{"compound": "cesium aluminate (CsAlO2)", "space_group": "Fd-3m, #227", "method": "DFT-PBEsol", "theoretical band gap [eV]": 4.13}
{"compound": "Hf2GeSiO8", "space_group": "Pm, #6", "method": "MACE-MPA-0 (machine-learned potential)", "remark": "without LO-TO splitting", "highest zone-center phonon [cm⁻¹]": 815}
{"compound": "FePtNi6", "space_group": "P4/mmm, #123", "system": "+2.4% [110]/[001] shear strain", "method": "EAM (force field)", "energy relative to the unstrained cell [meV/atom]": 2.338, "shear stress [GPa]": 2.786}
{"compound": "LiZnPSe4", "space_group": "I-4", "method": "DFT-HSE06", "theoretical smallest direct gap [eV]": 3.024}
{"compound": "ZrTaCSi", "space_group": "P4/mmm", "method": "MACE-MPA-0 (machine-learned potential)", "remark": "without LO-TO splitting", "highest zone-center phonon [cm⁻¹]": 407}
{"compound": "Pd3Ru2NiSi3", "space_group": "Pm, #6", "method": "SevenNet-l3i5 (machine-learned potential)", "lowest optical phonon at the zone centre (negative if imaginary) [cm⁻¹]": 71.17}
{"compound": "Ni4AgCuSn2", "space_group": "R-3m, #166", "system": "biaxial ε∥ = +1.6%, (0001) plane", "method": "DFT-r2SCAN", "density of states within about 0.2 eV of the Fermi level [states/eV per atom]": 0.519, "energy relative to the unstrained cell [meV/atom]": 6.238, "mean in-plane stress, positive in tension [GPa]": 4.523}
{"compound": "W3TaS6Se2", "space_group": "Imm2, #44", "method": "GFN1-xTB (tight binding)", "volume [Å³ per atom]": 17.1}